## CsMg3ZnPAs2 (No. 25)
GAM results
remark: without LO-TO splitting
top optical phonon: 298 cm-1

## Ti2TaW5 (No. 131)
PET-MAD-S 1.6 (machine-learned potential) results
remark: without LO-TO splitting
top optical phonon: 277 cm-1

## Pd7Au2 (No. 162)
EAM (force field) results
remark: without LO-TO splitting
top optical phonon: 178 cm-1

## AgCuBi (No. 139)
DFT (PBEsol) results
remark: without LO-TO splitting
top optical phonon: 186 cm-1